Task: estimate the BEEF-vdW result for Ag₂InLa₄Zn (R3̄m, no. 166).
Answer: heat of formation -0.35 eV/atom

Task: estimate the PBEsol result for CuPbSiP3 (Cm).
Answer: heat of formation 0.02 eV/atom